Compound & Symmetry & System & Method & Result \\
\hline
KNaC2 & Pnma & (010) surface, 13.6 Å film & DFT (PBEsol) & E$_{vac}$ − E$_{VBM}$ 4.6 eV \\
YGaAl2 & P4/mmm & neutral Al vacancy, 32-atom cell, from the pure elements & r2SCAN+SOC & E$_{form}$ 0.9 eV \\